According to rev-vdW-DF2//r2SCAN+rVV10, the removal of one surface atom as H2O(g) on rearranged form of amorphous InGaZnO4 with OH, after adsorbing 5.2 HF per nm² (1.16 nm² cell) (remark: not checked against measurements; a rebuilt layer, which a real surface needn't reach; an upper bound; one patch of a glass that a learned potential made) has a lowest removal energy found among the sites, with any ligands supplied by the surface of 0.96 eV.
According to RPBE//r2SCAN+rVV10, the removal of one surface atom as CuF2(g) on F-adsorbed Cu(111) (θ = 18.2 F/nm², initially adsorbate-free surface) (0.66 nm² cell) (remark: not checked against measurements; a rebuilt layer, which a real surface needn't reach; an upper bound) has a lowest removal energy found among the sites, with any ligands supplied by the surface of 1.83 eV.
At the RPBE//r2SCAN+rVV10 level, the removal of one surface atom as SiBr(g) on partially Br-substituted Si(110):H (one H per top Si atom, 9.6 H nm⁻² exchanged for Br) (1.25 nm² cell) (remark: not checked against measurements; a rebuilt layer, which a real surface needn't reach; an upper bound) shows a lowest removal energy found among the sites, with any ligands supplied by the surface of 3.92 eV.
At the RPBE//r2SCAN+rVV10 level, the removal of one surface atom as SO2(g) on monolayer MoS2 with 2.9 S atoms per nm² each replaced by 2 O (1.40 nm² cell) (remark: not checked against measurements; a rebuilt layer, which a real surface needn't reach; an upper bound; this coverage is unstable against its neighbours, or a lower structure was missed) shows a lowest removal energy found among the sites, with any ligands supplied by the surface of -1.08 eV.